Computed values

Within PBE+U, NiGdCa3O6 [R-3c] is found to have a volume per atom of 12.9 Å³/atom.